We ran rSCAN on Ti2TaAl3 (space group Cmmm) (-3.6% uniaxial strain along [100]) and found that its density of states within about 0.2 eV of the Fermi energy is 0.629 states/eV per atom. We ran r2SCAN meta-GGA on Co2NiAl5 (space group R-3m) (at 1.5 GPa) and found that its density of states within about 0.2 eV of the Fermi energy is 0.662 states/eV per atom, its spin polarization near E_F is -56.19 % and its highest spin moment of any atom is 1.626 μB. We ran PBEsol+SOC on Y2Co5P2 (space group P4/mmm) (-1.5% biaxial strain in the (001) plane) and found that its density of states within about 0.2 eV of the Fermi energy is 0.649 states/eV per atom, its highest spin moment of any atom is 0.325 μB and its magnitude of the largest atomic orbital magnetic moment is 0.023 μB. When Re3Se2Te4 (space group P-6m2) is calculated with HSE06 hybrid DFT, the density of states within about 0.2 eV of the Fermi energy is 0.320 states/eV per atom, the spin polarization near E_F is 77.66 % and the highest spin moment of any atom is 1.072 μB. When TiPd (space group P4/nmm) is calculated with AM05, the density of states within about 0.2 eV of the Fermi energy is 1.049 states/eV per atom and the average electron speed at the Fermi level is 2.586 10⁵ m/s. We ran DFT (PBEsol) on BeFe2Si (space group Fm-3m) and found that its density of states within about 0.2 eV of the Fermi energy is 0.927 states/eV per atom, its average electron speed at the Fermi level is 3.502 10⁵ m/s, its spin polarization near E_F is -43.25 % and its highest spin moment of any atom is 0.557 μB. When ScPt6Cd (space group P4/mmm) (on the lattice of ScPt6Zn) is calculated with DFT (PBEsol), the density of states within about 0.2 eV of the Fermi energy is 0.782 states/eV per atom, the shear modulus (VRH average) is 105.4 GPa, the VRH Young's modulus is 280.3 GPa, the elastic stiffness constant C11 is 375.3 GPa, the elastic stiffness constant C12 is 217.9 GPa and the elastic stiffness constant C13 is 230.2 GPa. We ran TPSS on PtCu6In (space group P-6m2) and found that its density of states within about 0.2 eV of the Fermi energy is 0.341 states/eV per atom. We ran r2SCAN meta-GGA on Zr3Ga3Al2 (space group Pmmm) (+0.75% biaxial strain in the (100) plane) and found that its density of states within about 0.2 eV of the Fermi energy is 0.458 states/eV per atom, its energy relative to the unstrained structure is 1.181 meV/atom and its average in-plane stress (σ_xx + σ_yy)/2 (tensile > 0) is 1.320 GPa. We ran HSE06 hybrid DFT on Ag2AuSb4 (space group C2/m) and found that its density of states within about 0.2 eV of the Fermi energy is 0.433 states/eV per atom. We ran r2SCAN meta-GGA on TiMoFe2As4 (space group Pm) and found that its density of states within about 0.2 eV of the Fermi energy is 0.414 states/eV per atom, its spin polarization near E_F is -3.44 % and its highest spin moment of any atom is 2.814 μB. We ran optB88-vdW on NbCu2 (space group I4/mmm) (on the lattice of MoCu2) and found that its density of states within about 0.2 eV of the Fermi energy is 0.633 states/eV per atom and its average electron speed at the Fermi level is 5.823 10⁵ m/s. When MnAu2Ag6 (space group P-1) (+1% uniaxial strain along [100]) is calculated with HISS, the density of states within about 0.2 eV of the Fermi energy is 0.238 states/eV per atom, the spin polarization near E_F is -5.93 % and the highest spin moment of any atom is 4.630 μB. When Zn5Sc3 (space group Cmmm) is calculated with DFT (PBEsol), the density of states within about 0.2 eV of the Fermi energy is 0.496 states/eV per atom, the shear modulus (VRH average) is 41.84 GPa, the VRH Young's modulus is 107.6 GPa, the VRH Poisson's ratio is 0.286, the speed of sound (longitudinal, polycrystalline) is 4.970 km s⁻¹ and the v_t (polycrystal) is 2.719 km s⁻¹. When Ti2Ni3 (space group Cmcm) is calculated with BEEF-vdW, the density of states within about 0.2 eV of the Fermi energy is 0.759 states/eV per atom. When Hf8Ni (space group I4/mmm) (on the lattice of Ta8Ni) is calculated with SOGGA, the density of states within about 0.2 eV of the Fermi energy is 1.247 states/eV per atom.